Within OFR2, tetragonal Ir3Rh2 (space group I4/mmm, No. 139) is found to have a density of states within about 0.2 eV of the Fermi energy of 1.076 states/eV per atom. Within WC, the triclinic Ag2Au3In2 (001) surface (space group P-1, No. 2) (19.8 Å film) (remark: doubtful) is found to have a density of states within about 0.2 eV of the Fermi energy of 0.336 states/eV per atom. Within r2SCAN+rVV10, the (11-20) surface of Ni2AuInSb (space group P3m1) (8.5 Å film) is found to have a density of states within about 0.2 eV of the Fermi energy of 0.522 states/eV per atom. orthorhombic Ba2PdSr (space group Immm, No. 71) was studied in r2SCAN+SOC, where its density of states within about 0.2 eV of the Fermi energy equals 0.625 states/eV per atom. Within DFT-LDA, Ni2SeTe2 (space group P-1) is found to have a density of states within about 0.2 eV of the Fermi energy of 0.658 states/eV per atom. Within DFT (PBEsol), a (110) film of MgNi2Ga (about 8 Å thick, with Al for the outermost Ga) (remark: doubtful) is found to have a density of states within about 0.2 eV of the Fermi energy of 0.481 states/eV per atom. The (001) surface of TaNbGe (space group Pnma) (4.2 Å film) was studied in DFT (PBEsol), where its density of states within about 0.2 eV of the Fermi energy equals 0.621 states/eV per atom. the tetragonal CuMg2Sc (100) surface (space group I4/mmm, No. 139) (6.7 Å film) was studied in r2SCAN meta-GGA (remark: doubtful), where its density of states within about 0.2 eV of the Fermi energy equals 0.644 states/eV per atom.